{"compound": "Sc₃CuN", "space_group": "Imma", "system": "(010) surface", "method": "r2SCAN meta-GGA", "surface energy γ [J/m2]": 1.53}